Ga6GeAs4Se5 (Imm2, no. 44); r2SCAN; magnetization M: 0.00 μ_B/atom
zinc-blende RuC; PBEsol; shear modulus of elasticity: 59 GPa; E-modulus: 165 GPa
Ga2GeSi5As2 (R-3m); PBEsol; compression modulus: 80 GPa
Cd2B2O5 (P-1, no. 2), wavelength: 248, thickness: 2000, diameter: 80, bias: 5, gap: HSE06, bands: semilocal, electron mobility: 100; HSE06, with r2SCAN's spin-orbit correction (remark: with an input set by hand); calculated photodiode band gap: 4.32 eV
CsNa2Sn3Sb3 (P3m1); HSE06; calculated minimum direct band gap: 0.59 eV
wurtsalt ZnZrN2; r2SCAN; ρ: 6.23 g/cc; energy relative to competing phases: -57 meV atom⁻¹; cohesive energy: 5.30 eV per atom
beta-Al2TiO5 (Cmcm); HSE06; magnetization M: 0.00 μ_B/atom
K3Bi2ScS6 (P-3m1, no. 164); r2SCAN+rVV10; shear modulus of elasticity: 29 GPa; E-modulus: 72 GPa
Hf6MoN7 (R-3, no. 148); r2SCAN; magnetization M: 0.00 μ_B/atom
NaAgIn2Se4 (R-3m); r2SCAN; compression modulus: 52 GPa
ThRhPd2 (Cmcm, no. 63); r2SCAN+rVV10; cell volume per atom: 17.8 Å3/atom
magnesiochromite (MgCr2O4), double counting: following, kelvin: 600; r2SCAN+DMFT at 600 K, paramagnetic; largest screened local moment along one axis from paramagnetic DMFT: 2.90 μ_B; largest unscreened (instantaneous) local moment along one axis within DMFT: 3.03 μ_B
Pd5Au2O8(011) surface (P21/c, no. 14); r2SCAN (remark: may be polar); E_surf: 1.13 J/m2
LiGaSb2 (Pca21, no. 29); r2SCAN+rVV10; magnetization M: 0.00 μ_B/atom
TaFe2Ru9Ga2Al4(001) surface (P-1, no. 2); r2SCAN; E_surf: 2.65 J/m2
CoIr2SeS3 (R-3m, no. 166); HSE06; calculated minimum direct band gap: 1.40 eV
Mg3WO6 (Pc); a learned potential, quasi-harmonic to first order, on a structure that the potential relaxed and DFT didn't; orientationally averaged coefficient of linear thermal expansion α at 300 K from a machine-learned interatomic potential: 9.1 10⁻⁶/K; mean linear thermal expansion coefficient from 300 to 1000 K predicted by a machine-learning potential: 11.0 10⁻⁶/K; mean Grüneisen constant at 300 K using a machine-learned force field: 1.41; thermal pressure coefficient at 300 K from a machine-learning potential: 4.26 MPa/K
NaAlSi8(CN2)6N8(001) surface (P2, no. 3); r2SCAN; E_surf: 0.82 J/m2
Ni5Zn3 (Cmmm); r2SCAN; shear modulus of elasticity: 68 GPa; E-modulus: 182 GPa
Cs2AlTe2I(112) surface (I-4m2, no. 119); r2SCAN; E_surf: 0.18 J/m2
NaCaLa2Rh4O12 (Pm, no. 6); r2SCAN; largest site-resolved magnetic moment: 0.39 μ_B; magnetisation μ0M: 0.15 T; magnitude of the spin polarisation P at the Fermi energy: 100 %; energetic preference for ferromagnetism over the lowest-lying alternative ordering: 13 meV per magnetic atom
CdAs2 (Aea2, no. 41); r2SCAN+rVV10; shear modulus of elasticity: 22 GPa; E-modulus: 58 GPa
VRuRh3Ir (Amm2); r2SCAN; magnetization M: 0.00 μ_B/atom
AlSi3C3N (P3m1, no. 156); PBE0; ΔHf: -0.56 eV per atom
Hg5Se4S (R3m, no. 160); r2SCAN+rVV10; shear modulus of elasticity: 12 GPa; E-modulus: 35 GPa
BaLaScZrO6 (C2/m, no. 12); r2SCAN; magnetization M: 0.00 μ_B/atom
Li5BaYCdBi2Sb2 (P3m1, no. 156), temperature: 600, bands: hse06, carriers: electrons, doping: 19; AMSET without the carriers' screening of phonons (r2SCAN's bands fitted to HSE06's, with spin-orbit coupling); S (AMSET, ne = 10¹⁹ cm⁻³, T = 600 K): -77 uV/K; maximum n-type power factor at 600 K (AMSET): 23.0 μW/(cm K²); n-type PF_max at 600 K (AMSET, best axis): 34.6 μW/(cm K²); n-type power factor anisotropy at 600 K (AMSET, best-axis peak over worst-axis value at the same doping): 28.1; zT_max (n-type, 600 K, assumed κ_lat): 0.79
Y3NiRh2(101) surface (Pnma, no. 62), ISPIN = 1; r2SCAN; work function: 2.70 eV
Ti2O3 (Pbcn, no. 60); r2SCAN+U; magnetization M: 0.00 μ_B/atom
BaMg4Ag (Pmma, no. 51); phonons alone in r2SCAN, at 300 K; r2SCAN electron mean free path at 300 K, including any spin-orbit correction: 6.4 nm; resistivity due to phonon scattering at 300 K, calculated with the r2SCAN functional and any correction for spin-orbit interaction: 30.25 μΩ cm
CdBe2Te3(33-1) surface (Cc, no. 9); r2SCAN+rVV10; E_surf: 0.47 J/m2
ReIrSi3 (Pbcn, no. 60), temperature: 300; r2SCAN; maximum directional lattice thermal conductivity at 300 K from the Boltzmann transport equation with r2SCAN: 4.88 W/(m·K); isotopically pure average lattice thermal conductivity at 300 K (r2SCAN, BTE): 4.50 W/(m·K); fractional four-phonon contribution to the inverse lifetime of heat-carrying phonons at 300 K from Boltzmann transport theory at the r2SCAN level: 10.0 %; cutoff MFP giving half of the total lattice thermal conductivity at 300 K by the BTE with the r2SCAN meta-GGA: 42.5 nm; r2SCAN-BTE κl ∥ a at 300 K: 3.90 W/(m·K); lattice contribution to the thermal conductivity along b at 300 K (Boltzmann transport, r2SCAN meta-GGA): 4.57 W/(m·K)